{"compound": "PtYLa", "space_group": "P4/nmm, No. 129", "method": "r2SCAN meta-GGA", "absorption of a small sphere in water (400 to 700 nm) [μm²/μm³]": 21, "absorption of a small sphere in water (700 to 1350 nm) [μm²/μm³]": 6.2}
{"compound": "Pt₂RhMg", "space_group": "Cmmm, No. 65", "method": "r2SCAN meta-GGA", "mean Bader basin volume (Mg) [Å³]": 5.0, "mean Bader basin volume (Rh) [Å³]": 15.0, "mean Bader basin volume (Pt) [Å³]": 19.6}
{"compound": "β-Ba3Ge4", "space_group": "P42/mnm", "method": "r2SCAN meta-GGA", "electron density of states mass [m_e]": 0.71, "effective density of conduction states at 300 K [per cm³]": 1.5e+19, "distance to the next conduction band [eV]": 0.19, "hole mass [m_e]": 1.4, "hole density of states mass [m_e]": 4.0, "effective density of valence states at 300 K [per cm³]": 2e+20}
{"compound": "FeBiSe", "space_group": "P2₁/c, No. 14", "method": "r2SCAN meta-GGA", "magnetic moment [μB/atom]": 0.00}